With HSE06 hybrid DFT, we obtain for Al₄As₄SZn [R3m, no. 160] (-3.6% biaxial strain in the (0001) plane) a calculated Eg (direct) of 2.193 eV, a hole effective mass (harmonic mean over directions) of 0.334 m_e, a strain energy of 31.71 meV/atom and an avg. in-plane stress (+ = tension) of -6.596 GPa. Calculations on PbCd2SSe2 [Cm] with HSE06 hybrid DFT yield a calculated Eg (direct) of 2.554 eV.